First-principles data

bare Pd(111), O atom (bonded to Mo, and to Pd of the surface) of intact adsorbed MoO2Cl2, coverage 0.95 per nm²; r2SCAN on r2SCAN+rVV10 geometries (remark: at best metastable, as a reacted form is lower); Q_Bader of O (ground state): -0.81 e; final-state partial charge on O from Bader analysis, including the charge of the core hole: -0.61 e; extra electrons in the adsorbate's Bader volumes with the core hole relative to the ground state (overestimate of charge transfer): 0.86
rock-salt ZrN, V(Zr)-mediated Ge(Zr) diffusion, path: the lowest for long-range travel; RPBE (remark: a rival form or path lies close; not checked against measurements); migration volume (positive if pressure raises the barrier): 7.6 Å3; dE_m/dε for in-plane biaxial strain, (001) plane (ε > 0 in tension, min. over orientations): -209 meV/%; maximum ∂E_m/∂ε_biax over orientations, (001) plane, tensile strain positive: -160 meV/%; min. dE_m/dε over orientations (uniaxial stress ∥ [100], tensile ε > 0): -86 meV/%; maximum strain derivative of the migration barrier over orientations, uniaxial stress along [100] (tensile strain positive): -46 meV/%
diamond cubic Si (Fd-3m), S on Si's site next to Sb on Si's site, charge 0, spin 1/2, about C3v symmetry, nucleus: Si with 1 S at 2.31 Å and 3 Si at 2.33 to 2.35 Å, with the most spin, mean of 3 alike; hybrid DFT (HSE06) (remark: the cell is far too small for this state); Voronoi spin population of the atom: 0.090 electrons; N_s↑ − N_s↓ in the atom's PAW sphere: 0.003 electrons; l = 1 component of the spin population in the atom's PAW sphere: 0.028 electrons; d-projected spin magnetization within the atom's PAW sphere: 0.001 electrons
extra O atom at an interstitial site near the SiO2/Si3N4 interface, interface 1, 5.8 Å into a-SiO2, charge 0: bonded to 1 O + 1 Si, charge -2: bonded to 2 Si; hybrid DFT (HSE06) (remark: one site in one model; its depth differs with its charge); total spin magnetization in charge state -1: 1 Bohr magnetons; shortest bond length of the O atom, to Si, charge state -1: 1.678 Å; intrinsic atomic orbital (IAO) partial charge of O in charge state -1: -0.55 e; max. Hirshfeld spin per atom (O, q = -1): 0.86 Bohr magnetons
reaction H2O2* → 2 OH* on Ir(111) precovered with 1.9 (EtCp) per nm², lateral cell area: 1.61 nm²; RPBE//rev-vdW-DF2 (remark: not checked against measurements); Δ_rE for separately adsorbed species: -2.13 eV
antipolar o-ZrO2 (210) film (Pbca, freestanding, 8 cation layers thick), reference cell for hkl: 10.1 × 5.3 × 5.1 Å, adsorbate loading per face: 3 H2O per 74 Å²; LDA on r2SCAN+rVV10 geometries (remark: the same calculation in r2SCAN+rVV10 missed its lab check); surface energy σ (mean of both faces, relative to the crystal and free H2O at 0 K): 0.4 J m-2; ΔE_ads per H2O vs. the bare slab (exothermic if negative): -1.956 eV
WCl5 adsorbate on a hydroxylated Y2O3(111) surface (bixbyite structure) with a bridging OH coverage of 3.1 per nm², molecular adsorption, coverage 0.52 nm⁻²; r2SCAN+rVV10 (remark: at best metastable, as a reacted form is lower in r2SCAN+rVV10; a bond of the surface opens); net Bader charge of the adsorbate: -0.56 e; VL shift upon adsorption: 1.28 eV; absolute net spin population of the adsorbate from Hirshfeld analysis: 1.01 Bohr magnetons
α-AlF3(01-12) with one added AlF3 unit, reaction Al* + F* + CF3COOH(g) → Al(CF3COO)* + HF(g) at the added Al atom (originally bonded to 5 F), 1.92 nm² cell; rev-vdW-DF2//r2SCAN+rVV10 (remark: not checked against measurements; a state may be metastable); reaction energy of the ligand's uptake: -0.14 eV